Simulation summary

Mg2V2O7 (C2/m) by r²SCAN shifted to the HSE06 gap => absorption threshold for vertical transitions at α = 1 μm⁻¹ 4.18 eV, calculated absorption onset energy minus bandgap 0.19 eV, absorption threshold for vertical transitions at α = 10 μm⁻¹ 4.23 eV, optical absorption coefficient for vertical transitions at a wavelength of 589 nm 0.00 per μm, ideal solar cell efficiency for a 0.5 μm thick absorber with direct absorption only 0.0 %